Calculated properties

In the lab, Al (Fm-3m) shows a linear thermal expansion coefficient of 24 10⁻⁶/K (fibre), a Grüneisen parameter of 2.1 (from cV/beta extrapolated to 0 K), a linear thermal expansion coefficient of 23.1 10⁻⁶/K (293 K) and a linear thermal expansion coefficient of 23 10⁻⁶/K (sheet). We ran PET-OMAD, quasi-harmonic to first order (on a structure that the potential relaxed and DFT didn't) on Al (Fm-3m) and found that its average linear thermal expansion coefficient at 300 K (machine-learning potential) is 20.6 ppm/K, its Grüneisen γ (300 K, ML potential) is 2.01, its axial thermal expansivity along a at T = 300 K using a machine-learned force field is 20.6 ppm/K, its linear thermal expansivity parallel to b at T = 300 K (machine-learned force field) is 20.6 ppm/K and its thermal expansion coefficient along the c axis at 300 K from a machine-learned potential is 20.6 ppm/K.